Simulation summary

Task: estimate the HSE12 result for CdHfN2 (R-3m) (+1.6% biaxial strain in the (0001) plane, other dimensions held).
Answer: computed energy band gap 3.03 eV

Task: estimate the WC result for Cd3ZnTe4 (Pmm2).
Answer: computed energy band gap 0.59 eV

Task: estimate the HSE result for In2Ga2AlP5 (Imm2).
Answer: computed energy band gap 2.03 eV

Q: What does GW (G0W0@HSE06) give for Sc3AlO6 (P-3m1)?
A: The computed energy band gap is 5.64 eV.

Q: What does HSEsol give for HfZrPb (P4/nmm)?
A: The computed energy band gap is 0.00 eV.

Q: What does HSE give for Cd2HgS2Te (Imm2)?
A: The computed energy band gap is 0.83 eV.

Task: estimate the HSE result for Au2S (Pn-3m).
Answer: computed energy band gap 3.01 eV

Task: estimate the r2SCANh result for Ge2SSe3 (Cm) (-2.4% biaxial strain in the (001) plane).
Answer: computed energy band gap 1.91 eV

Task: estimate the LDA result for Ba3MgTe4 (Pm-3m).
Answer: computed energy band gap 0.00 eV

In experiments on AuCu3 (Pm-3m), the band gap is 0 eV (a metal, no gap).
Task: estimate the HSE result for L12 AuCu3 (Pm-3m).
Answer: computed energy band gap 0.00 eV

Q: What does vdW-DF2 give for Mo2WRu3Ni6 (C2/m) (-3.6% biaxial strain parallel to (001))?
A: The computed energy band gap is 0.00 eV.

Task: estimate the optB86b-vdW result for Sc4PdNi2Cu (R-3m).
Answer: computed energy band gap 0.00 eV

Task: estimate the r2SCANh result for Al3B2As5 (R3m) (-1.2% biaxial strain parallel to (10-10)).
Answer: computed energy band gap 1.20 eV

Task: estimate the DSH result for H2Pb2SOI2 (Cm).
Answer: computed energy band gap 3.10 eV

Task: estimate the r2SCAN+D3(BJ) result for NbTeS (P2/m).
Answer: computed energy band gap 0.00 eV

Q: What does LDA give for ZrV5C6 (P4/mmm) (with the lattice vectors of ZrTi5C6)?
A: The computed energy band gap is 0.00 eV.